Calculations on the (110) facet of NaC (space group I41/acd) (7.2 Å thick) with DFT (PBE) yield a CBM depth below vacuum of 1.55 eV.
With r2SCAN+rVV10, we obtain for a sheet of WSSe (space group R3m) (2 layers) (remark: doubtful) a CBM depth below vacuum of 3.37 eV.
With DFT (PBEsol), we obtain for the (11-20) facet of InBP2 (space group R3m) (5.4 Å thick) a CBM depth below vacuum of 4.10 eV.
Calculations on the (11-20) facet of ferroelectric LiNbO3 (space group R3c) (5.2 Å thick) with WC yield a CBM depth below vacuum of 2.82 eV. Measurements on LiNbO3 (R3c) find an electron affinity of 1.5 eV.
Calculations on the (11-20) facet of ordered Cs0.5Na0.5Cl (space group R-3m) (11.1 Å thick) with SCAN yield a CBM depth below vacuum of 1.05 eV.
With DFT (PBEsol), we obtain for the (100) facet of CuBiOTe (space group P4/nmm) (8.0 Å thick) a CBM depth below vacuum of 3.72 eV.
With r2SCAN+rVV10, we obtain for a sheet of Ga2TeSe (space group R3m) (2 layers) (remark: doubtful) a CBM depth below vacuum of 4.42 eV.
Calculations on the (010) facet of ordered Sn0.5Si0.5O2 (space group Cmmm) (12.9 Å thick) with DFT (PBEsol) yield a CBM depth below vacuum of 5.82 eV.
With r2SCAN meta-GGA, we obtain for the (11-20) surface of CaGaGeH (space group P3m1) (8.3 Å film) a CBM depth below vacuum of 3.49 eV.
Calculations on a (110) film of InAs (approximately 9 Å thick, with N on the outermost As sites) with DFT-LDA yield a CBM depth below vacuum of 4.96 eV.
With r2SCAN+rVV10, we obtain for a sheet of 1T-HfSe2 (space group P-3m1) (4 layers) a CBM depth below vacuum of 5.12 eV.
Calculations on the (110) surface of HfSiO4 (space group I41/amd) (9.3 Å film) with DFT (PBEsol) yield a CBM depth below vacuum of 3.40 eV.